First-principles data

Formula & Space group & System & Method & Remark & Energy relative to the P4/mmm structure [meV/atom] \\
\hline
Au$_2$CoSn & F-43m & - & RPA@PBEsol & doubtful: it includes the strain energy of another functional's geometry & 3.72 \\
L10 CoNi & - & initial space group Cmmm & WC & doubtful: it includes the strain energy of another functional's geometry & -0.10 \\
iron platinum & R-3m & - & MEAM (force field) & - & 161.7 \\